First-principles data

compound  space group  case  functional  S (900 K, doping 1e+18 cm⁻³) [μV K⁻¹]  S (900 K, doping 1e+19 cm⁻³) [μV K⁻¹]  S (900 K, doping 1e+20 cm⁻³) [μV K⁻¹]
cubic cesium lead fluoride  Pm3̄m  mobile electrons  r2SCAN + spin-orbit coupling  -522  -326  -149
tetragonal Ca₂ZnGe₂O₇  P4̄2₁m  mobile electrons  r2SCAN + spin-orbit coupling  -526  -330  -150